DFT results

CdCo4MgO6 (No. 156) (ε_biax = +1.5% in the (0001) plane) was studied in DFT-PBE, where its a-axis lattice constant equals 3.342 angstrom, its cell length c equals 15.93 angstrom, its ρ equals 5.048 g/cc, its nearest-neighbor distance averaged over all atoms equals 1.990 angstrom, its shortest Cd–neighbor distance in the first coordination shell equals 2.195 angstrom and its maximum first-shell bond length around cadmium equals 2.263 angstrom.